Simulation summary

- Cd1 Pb2 Se4 Sn1 [R3m]: PET-OMat-S (machine-learned potential) B_0 47 GPa